Computed values

At the HSE06 level, a complex of an yttrium atom occupying a hafnium lattice site and interstitial hydrogen in monoclinic hafnium oxide (charge +1, spin 1/2, about C1 symmetry, nucleus: Hf with 7 O at 2.06 to 2.19 Å, 2.17 Å from the atom with the most spin) shows an atomic spin population (Voronoi partitioning) of -0.014 electrons, a PAW-sphere p spin population of the atom of -0.001 electrons and an integrated d spin density inside the atomic PAW sphere of -0.014 electrons.
According to harmonic transition-state theory on optB88-vdW//rev-vdW-DF2, the AlH(CH3)I* → AlH(CH3)* + I* step on the (101) face of Al/Cu-terminated θ-CuAl2 (remark: the same calculation in rev-vdW-DF2 missed its lab check on barriers; the saddle has no imaginary mode on a rigid slab) has a log10(k1/s⁻¹), forward step, T = 200 °C of 12.4, a log10(k1/s⁻¹), forward step, T = 300 °C of 12.4, a log10(k1/s⁻¹), forward step, T = 400 °C of 12.5, a lg(k_rev/s⁻¹) at 300 °C, site-normalised, unit coverages of 11.4 and a base-10 logarithm of the reactive sticking coefficient at 300 °C of 0.0.
According to PBEsol on r²SCAN geometries, interstitial yttrium in WN (tungsten mononitride) in No. 221 (remark: not checked against measurements) has an Y defect formation energy (reference: elemental bulk Y) of 0.04 eV.
According to ωB97M-V/SMD//B3LYP-D4, silicon nitride Si-N hydrolysis (aqueous, H2PO4⁻-assisted, cluster model SiF3-N(SiH3)2) (3 further explicit waters, etchant at 1 mol/L, associative path) (remark: this method missed its lab check; another of the molecules may react from a side branch more easily; another path, with a much lower barrier, may be taken instead; ωB97M-V's Si-N barriers are far below those from measured etch rates) has a free energy of activation ΔG_act (25 °C, max. rise from reactants or any prior minimum) of 41.6 kJ mol⁻¹ and a decadic logarithm of the Eyring–Polanyi rate per bond in s⁻¹ at 25 °C with etchant at 1 mol dm⁻³ of 5.5.
According to optB86b-vdW on r²SCAN geometries, a potassium atom occupying a niobium lattice site in Nb2N (diniobium nitride) in No. 162 (rich limits set by the pure elements or spontaneous vacancies, ignoring other compounds) (remark: not checked against measurements) has a solution energy of K under Nb-rich conditions, relative to bulk K of 5.10 eV and a solution energy of K under N-rich conditions, relative to bulk K of 3.53 eV.
According to LAK on r²SCAN geometries, an In atom (with a share of the trapped electrons; neighbours O at 2.11, 2.25 and 2.30 Å; nearest metal Zn at 2.88 Å; 2.44 Å from the defect) at interstitial H (charge -1; as a hydroxyl; nearest metals Zn at 2.3 Å, In at 2.4 Å, Zn at 2.5 Å, Zn at 2.6 Å and In at 3.1 Å) in non-crystalline In-Zn oxide of metal composition In:Zn = 1:2 (remark: such values missed their lab check, which had only other elements; a learned potential made the glass; it may ionize in a larger cell; metals trap two of the electrons, and in HSE06 such forms are almost never as stable as charge +1; includes a lasting rearrangement of the glass) has a nuclear quadrupole interaction constant C_Q(¹¹⁵In) of -281 MHz and an EFG asymmetry parameter η of 0.53.
According to HSE06 ΔSCF on r²SCAN+rVV10 geometries, an N atom (bonded to C and N, and to Zr of the surface) of intact adsorbed 1,2,4-triazole on hydroxylated monoclinic ZrO2(-111), with 4.5 bridging OH per nm² (coverage 0.75 per nm²) (remark: not checked against measurements) has a core-level N 1s binding-energy shift (relative to N bonded to C and N in gaseous triazole) of -0.69 eV.
According to r2SCAN, interstitial H in ZrSiO4 in I41/amd (charge -1, C2h symmetry, local vibrational mode: the 2nd highest of 2, a bend or wag of H across its bonds to Si and Si) has a mode kinetic energy fraction on the defect H of 0.95 and a polar angle θ of the displacement relative to c (defect H) of 30 degrees.
At the HSE06 level, a complex of a fluorine atom occupying an oxygen lattice site and a nitrogen atom occupying an oxygen lattice site in zircon-type hafnium silicate (charge +1, spin 1/2, about Cs symmetry, nucleus: N with 1 Si at 1.74 Å and 2 Hf at 2.19 to 2.28 Å, part of the defect and with the most spin) shows a ¹⁴N A-tensor eigenvalue of smallest magnitude of -15.1 MHz, a principal component of A(¹⁴N) with the second-largest magnitude of -16.5 MHz, a ¹⁴N hyperfine A-tensor eigenvalue with the largest absolute value of 101 MHz and a core contribution to A_iso(¹⁴N) of -38.9 MHz.
According to binary-encounter-Bethe (BEB) theory on G0W0 levels//ωB97X-D3(BJ), gaseous BH2(PH3) (name: dihydrido(phosphine)boron) (remark: not checked against measurements) has a total ionization cross section at an incident electron energy of 50 eV of 8.25 Å², a total ionization cross section at an incident electron energy of 70 eV of 8.27 Å², a total ionization cross section at an incident electron energy of 100 eV of 7.67 Å², a total ionization cross section at an incident electron energy of 200 eV of 5.66 Å², a total ionization cross section at an incident electron energy of 500 eV of 3.14 Å² and a total ionization cross section at an incident electron energy of 1000 eV of 1.86 Å².
At the rev-vdW-DF2 level, the band of the umbrella of CH3 bonded to Al and Mo (one mode per cell) at the reacting site after the step AlHMe2 → AlMe2* + H* on pristine Mo(110) slab (1.1 nm² cell) (remark: not checked against measurements; the product may have lower forms) shows an out-of-plane IR intensity per cell of 0.0 km/mol.
At the HSE06 level, Y,Cl-codoped t-Hf0.5Zr0.5O2 (P42/nmc) with 6.25% Y on the cation sublattice and 3.12% Cl on the anion sublattice (stress-free, one quasi-random Hf15Zr15Y2O62Cl2 cell) (remark: not checked against measurements; the tetragonal cell is distorted, and is tetragonal only on average) shows an average ion-clamped dielectric constant ε∞ of 4.53.